First-principles data

crystal; symmetry; theory; electron effective mass [m_e]
rhombohedral ordered Ge2.5Sn0.5N4; R-3m; mBJ; 0.22